Compound & Space group & Case & Functional & Remark & FWHM at 300 K of the luminescence from hole capture by a centre of charge -2 [eV] \\
\hline
HfSiO$_{4}$ & I4$_{1}$/amd, tetragonal & Mn-for-Si substitution & DD-RSH-CAM & this method missed its lab check on levels & 0.89 \\